Calculated properties

[ωB97M-V/SMD//B3LYP-D4] the second transition state in the aqueous oxidation of the Si-H bond of SiH(NH2)2-H (a cluster model of hydrogen-rich nitride or polysilazane) by HO2⁻, 3 further explicit waters, etchant at 1 mol/L, multistep oxidation; at this point: H transfer: WBI(Si–H_leaving) = 0.84, IAO-derived charge of the silicon center = 1.26 e, IAO charge q(H) of the leaving atom = -0.25 e
[ωB97M-V/SMD//B3LYP-D4] the second transition state in the aqueous cleavage of the Si-H bond of Si(SiH3)2(OH)-H (a cluster model of silicon) by HF with H3O⁺, 3 further explicit waters, etchant at 1 mol/L, its parts already together, associative path; at this point: Si-H breaks and 2 H transfers: WBI(Si–H_leaving) = 0.38, IAO-derived charge of the silicon center = 0.97 e, IAO charge q(H) of the leaving atom = -0.28 e
[ωB97M-V/SMD//B3LYP-D4] second transition state in the aqueous oxidation of the Si-H bond of SiH(GeH3)(OH)-H (a cluster model of SiGe) by H2O2, 3 further explicit waters, etchant at 1 mol/L, multistep oxidation; at this point: H-O forms, Si-H breaks, O-O breaks and H transfer: WBI(Si–H_leaving) = 0.58, IAO-derived charge of the silicon center = 1.03 e, IAO charge q(H) of the leaving atom = -0.20 e
[ωB97M-V/SMD//B3LYP-D4] first transition state in the aqueous cleavage of the Si-H bond of SiH-H on an edge of a ten-atom cage cut from silicon and capped with H, as on a (100) face (a cluster model of silicon) by water (helped by NH3), 3 further explicit waters, etchant at 1 mol/L, associative path; at this point: Si-O forms and H transfer: WBI(Si–H_leaving) = 0.94, IAO-derived charge of the silicon center = 0.36 e, IAO charge q(H) of the leaving atom = -0.12 e, Wiberg bond index of the forming Si–O bond = 0.15
[ωB97M-V/SMD//B3LYP-D4] the first transition state in the aqueous oxidation of the Si-H bond of Si(SiH3)2(OH)-H (a cluster model of silicon) by H2SO5, 3 further explicit waters, etchant at 1 mol/L, its parts already together, multistep oxidation; at this point: Si-O forms and 2 H transfers: WBI(Si–H_leaving) = 0.95, IAO-derived charge of the silicon center = 0.64 e, IAO charge q(H) of the leaving atom = -0.12 e
[ωB97M-V/SMD//B3LYP-D4] first transition state in the aqueous cleavage of the Si-H bond of SiH(SiH3)F-H (a cluster model of silicon) by HF, 3 further explicit waters, etchant at 1 mol/L, associative path; at this point: Si-F forms and H transfer: WBI(Si–H_leaving) = 0.92, IAO-derived charge of the silicon center = 0.91 e, IAO charge q(H) of the leaving atom = -0.17 e, Wiberg bond index of the forming Si–F bond = 0.13
[ωB97M-V/SMD//B3LYP-D4] the first transition state in the aqueous oxidation of the Si-H bond of Si(SiH3)(PH2)(OH)-H (a cluster model of silicon with phosphorus) by peracetic acid, 3 further explicit waters, etchant at 1 mol/L, multistep oxidation; at this point: Si-O forms and H transfer: WBI(Si–H_leaving) = 0.87, IAO-derived charge of the silicon center = 0.89 e, IAO charge q(H) of the leaving atom = -0.18 e, Wiberg bond index of the forming Si–O bond = 0.24
[ωB97M-V/SMD//B3LYP-D4] intermediate in the aqueous cleavage of the Si-H bond of Si(OH)-H on an edge of a ten-atom cage cut from silicon and capped with H, as on a (100) face (a cluster model of silicon) by F⁻ with NH4⁺, 3 further explicit waters, etchant at 1 mol/L, its parts already together, associative path; at this point: adduct: WBI(Si–H_leaving) = 0.79, IAO-derived charge of the silicon center = 0.84 e, IAO charge q(H) of the leaving atom = -0.27 e, Si-F WBO (newly formed bond) = 0.30
[ωB97M-V/SMD//B3LYP-D4] the second transition state in the aqueous cleavage of the Si-H bond of Si(GeH3)3-H (a cluster model of SiGe) by HF2⁻ with NH4⁺, 3 further explicit waters, etchant at 1 mol/L, its parts already together, associative path; at this point: Si-H breaks and H transfer: WBI(Si–H_leaving) = 0.34, IAO-derived charge of the silicon center = 0.52 e, IAO charge q(H) of the leaving atom = -0.28 e
[ωB97M-V/SMD//B3LYP-D4] third transition state in the aqueous oxidation of the Si-H bond of SiH(GeH3)(OH)-H (a cluster model of SiGe) by peracetic acid, 3 further explicit waters, etchant at 1 mol/L, multistep oxidation; at this point: H-O forms, Si-H breaks, O-O breaks and 3 H transfers: WBI(Si–H_leaving) = 0.59, IAO-derived charge of the silicon center = 0.99 e, IAO charge q(H) of the leaving atom = -0.16 e
[ωB97M-V/SMD//B3LYP-D4] the second transition state in the aqueous oxidation of the Si-H bond of Si(OH)-H on an edge of a ten-atom cage cut from silicon and capped with H, as on a (100) face (a cluster model of silicon) by peracetic acid with HF, 3 further explicit waters, etchant at 1 mol/L, its parts already together, multistep oxidation; at this point: H-O forms, Si-H breaks, O-O breaks and 4 H transfers: WBI(Si–H_leaving) = 0.60, IAO-derived charge of the silicon center = 0.82 e, IAO charge q(H) of the leaving atom = -0.15 e